We ran r2SCAN+rVV10 on the (101) surface of ZnSnBi2 in I-42d (ending in half a plane of Bi over Zn) and found that its surface energy per unit area is 0.57 J/m2.
When the (100) surface of ZrP2O7 in Pa-3 (ending in O over P) is calculated with DFT (r2SCAN), the surface energy per unit area is 0.85 J/m2.
We ran DFT (r2SCAN) on a (001)-oriented surface of Ca3InN3 in Cmcm (top layer Ca3InN3, then Ca3InN3) and found that its surface energy per unit area is 0.68 J/m2.
We ran DFT (r2SCAN) on a (110)-oriented surface of tetragonal ytterbium dicarbide (top layer YbC2, then YbC2) and found that its surface energy per unit area is 0.68 J/m2.